Simulation summary

| Formula | Space group | Case | Theory | Remark | Result | observed |
|---|---|---|---|---|---|---|
| Fe2PCl | P4mm, #99 | 2D sheet, 4 ML | rev-vdW-DF2 | doubtful | work function Φ 3.8 eV | - |
| MnS | Fm-3m | - | DFT-PBEsol | - | magnetization M 1.9 Bohr magnetons per atom | - |
| MoTiSe2Te2 | P3m1, #156 | - | optB88-vdW | - | average DOS within approximately ±0.4 eV of the Fermi level 0.374 states/eV per atom | - |
| Si2CGe(110) surface | I-42d, #122 | slab thickness = 3.5 Å | DFT-r2SCAN | - | surface energy γ 1.0 J m⁻² | - |
| Pb3S2Se(11-20) surface | P-3m1, #164 | slab thickness = 8.4 Å | PW91 | doubtful: it includes the strain energy of another functional's geometry | surface energy γ 0.2 J m⁻² | - |
| rock-salt zirconium monocarbide(110) surface | - | slab thickness = 11.6 Å | DFT-PBEsol | - | surface energy γ 3.5 J m⁻² | ZrC (Fm-3m): mean surface energy 0.9 J/m² |
| Te2Se7 | P1, #1 | neutral tellurium vacancy (V_Te) (site 1 of 2), 36-atom supercell | DFT-PBEsol | doubtful | calculated largest spacing between adjacent energy levels near the Fermi level 0.365 eV; calculated gap between the highest occupied and lowest unoccupied levels 0.000 eV | - |
| AgCuAl | - | (100) surface slab, ≈8 Å thick, Ag → Pt substitution at the outermost Ag sites | DFT (LDA) | - | work function Φ 4.8 eV | - |
| Sc3Al2N5 | R-3m, #166 | zinc substituting for aluminum (Zn_Al), doped with 25% zinc | DFT-PBEsol | - | lattice parameter along the a axis 3.082 Å; unit-cell parameter c 37.27 Å; ⟨d⟩ from the doped site to its 6 NNs 2.197 Å; relative variation of the volume per atom 1.743 % | - |
| ZrMoS4 | Pmmn, #59 | - | DFT (LDA) | - | lowest Γ-point phonon frequency excluding acoustic modes (imaginary reported as negative) 20.29 cm⁻¹ | - |
| InAlPAs | Pmm2 | neutral Al vacancy, 32-atom cell | PW91 | doubtful: the moment doesn't fit the electron count, so bands are partly filled on this k-mesh | total spin moment per cell 1.736 μ_B; maximum local spin moment 0.251 μ_B | - |
| GaAl6(100) surface | C2/m, #12 | slab thickness = 4.7 Å | DFT (LDA) | - | work function Φ 4.2 eV | - |